With LDA, we obtain for a substitutional Pb impurity at the Tl site in GeI₃Tl in Pnma, #62 (site fraction 1/8) an energy of substitution of 1.42 eV.
Calculations on a substitutional Ge impurity at the Ga site in GaInS₃ in P6₁, #169 (site fraction 1/6) with LDA (remark: doubtful: it includes the strain energy of another functional's geometry) yield an energy of substitution of 1.90 eV.
Calculations on an orthorhombic GeNi(010) slab (3.4 Å thick layer) with GGA-PBEsol yield an average DOS within approximately ±0.4 eV of the Fermi level of 0.697 states/eV per atom.
Calculations on a substitutional N impurity at the As site (site 3 of 4) in Al₂As₇Ga₆Sb in Pmm2, #25 (site fraction 1/14) with PET-MAD-S 1.6 (machine-learned potential) yield an energy of substitution of 1.02 eV.
With HSE, we obtain for the (001) surface of Sr2Pd in Pnma (4.8 Å film) a theoretical bandgap energy of 0.00 eV.
With GGA-PBEsol, we obtain for Co substituting for As (8-fold site) in NbAs2 in C2/m (1 in 24) an energy of substitution of 2.76 eV.
Calculations on BaSn₂Te₃ in C2/c, #15 with HSE yield a theoretical minimum vertical band gap of 1.364 eV.
Calculations on a neutral vacancy on the Ir sublattice (next to 10 Ir and 2 V) in Ir₇V in Fm3̄m, #225 (simulation box of 32 atoms) with r2SCAN+D3(BJ) yield an average DOS within approximately ±0.4 eV of the Fermi level of 0.813 states/eV per atom.
With BEEF-vdW, we obtain for CHfNNb in P3m1, #156 an average DOS within approximately ±0.4 eV of the Fermi level of 0.342 states/eV per atom.
Calculations on a substitutional Re impurity at the Ta site in MoNTa in P4/nmm, #129 (site fraction 1/8) with r2SCAN+SOC yield an average DOS within approximately ±0.4 eV of the Fermi level of 0.319 states/eV per atom.
Calculations on a neutral vacancy on the Ga sublattice in Al₆Ga₂Ru in P31m, #157 (simulation box of 27 atoms) with HSE yield an average DOS within approximately ±0.4 eV of the Fermi level of 0.270 states/eV per atom.
With r²SCAN, we obtain for a BCuSe₂(010) slab in Pna2₁, #33 (11.0 Å thick layer) an ionization potential (IP) of 5.13 eV.
With BEEF-vdW, we obtain for a neutral vacancy on the Rh sublattice (site 2 of 4) in B₃Cu₂Rh₄ in Amm2, #38 (36-atom cell, μi = μi(pure element)) (remark: doubtful: it includes the strain energy of another functional's geometry) an E_form of 2.27 eV.
Calculations on a FePtRh₂(100) slab in I4̄m2, #119 (3.8 Å thick layer) with r²SCAN yield a surface energy per unit area of 2.33 J/m^2.
With GGA-PBEsol, we obtain for a neutral Ga antisite on the Rh site in CoGaRhZn in F4̄3m, #216 (simulation box of 32 atoms) an average DOS within approximately ±0.4 eV of the Fermi level of 0.457 states/eV per atom.
With HISS, we obtain for a CsCl-type CaPd(110) slab (14.7 Å thick layer) a work function Φ of 3.07 eV.
With r2SCAN+D3(BJ), we obtain for a two-dimensional (2D) nanosheet of BiSb₃Se₄Te₂ in Cm, #8 (1 ML) an EA of 4.62 eV.
With HSE, we obtain for Br₂HfI₄Tl₂ in C2/m, #12 a unit cell dimension a of 13.55 Å, a unit cell dimension b of 8.189 Å, a c-axis length of 8.151 Å, a density of 5.727 g cm⁻³, a mean nearest-neighbor separation of 2.914 Å and an angle between the a and c axes of the conventional cell of 126.5 deg.
Calculations on Sn substituting for P in Li2SrAg2P2 in R-3m (1 in 8) with PET-MAD-S 1.6 (machine-learned potential) yield an energy of substitution of 1.64 eV.
With GGA-PBEsol, we obtain for AlGe₂V₈ in C2/m, #12 a formation energy of -0.26 eV atom⁻¹.
Calculations on a scheelite-type O₄ScV(001) slab (10.5 Å thick layer) with HISS yield an ionization potential (IP) of 9.63 eV.
Calculations on a neutral Ti-on-Al antisite in Ti2FePt2CuAl2 in P-4m2 (32-atom cell) with r²SCAN yield an average DOS within approximately ±0.4 eV of the Fermi level of 0.493 states/eV per atom, a spin polarisation of the electronic states near the Fermi level of 8.26 %, a net spin magnetic moment per cell of 6.266 μ_B and a maximum spin magnetic moment on a single atom of 2.156 μ_B.
With HSE, we obtain for a neutral vacancy on the Ca sublattice (17-fold site) in Ag₄Al₇Ca₃ in P1̄, #2 (28-atom cell, μi = μi(pure element)) (remark: doubtful: it includes the strain energy of another functional's geometry) an E_form of 2.40 eV.
Calculations on a HoRu₂Si₂(100) slab in I4/mmm, #139 (4.1 Å thick layer) with r²SCAN yield an average DOS within approximately ±0.2 eV of the Fermi level of 1.155 states/eV per atom, a spin polarisation of the electronic states near the Fermi level of -27.39 % and a maximum spin magnetic moment on a single atom of 3.756 μ_B.
With HSE, we obtain for AlMn in Pm3̄m, #221 an average DOS within approximately ±0.2 eV of the Fermi level of 0.301 states/eV per atom, a spin polarisation of the electronic states near the Fermi level of -42.97 % and a maximum spin magnetic moment on a single atom of 3.686 μ_B. Experimentally, AlMn (τ, P4/mmm) has an ordered moment of 1.94 μB (for Mn).
With r2SCAN+D3(BJ), we obtain for a neutral vacancy on the I sublattice (next to 1 Cl and 1 I) in ClI in Cm, #8 (simulation box of 32 atoms) a net spin magnetic moment per cell of 0.999 μ_B and a maximum spin magnetic moment on a single atom of 0.119 μ_B.
Calculations on a substitutional Se impurity at the As site (site 3 of 4) in Al₄As₄InP in R3m, #160 (site fraction 1/16) with LDA (remark: doubtful: it includes the strain energy of another functional's geometry) yield an energy of substitution of 0.24 eV.
Calculations on an ordered Mg₀.₄Cd₀.₆Te(100) slab in C2, #5 (20.4 Å thick layer) with HSE03 yield an EA of 4.12 eV.
With SCAN+rVV10, we obtain for a Ca₂IrLa(010) slab in Pnma, #62 (9.6 Å thick layer) a theoretical bandgap energy of 0.00 eV.
Calculations on a (010) surface slab of BaFeO₅Sr₂ (with a thickness of about 12 Å, orientation given in the ordered crystal's own axes) with HSE yield a theoretical bandgap energy of 0.00 eV.
Calculations on Pd substituting for Nb in Nb3Rh in Pm-3n (1 in 24) with r²SCAN yield an energy of substitution of 0.23 eV.
Calculations on Co₂Ni₅Rh₄ in P1̄, #2 with r²SCAN (remark: doubtful) yield an energy of mixing ΔE_mix (reference states: Rh₆Ni₅ and Co₆Ni₅, both in space group P1̄) of -1.267 meV per atom.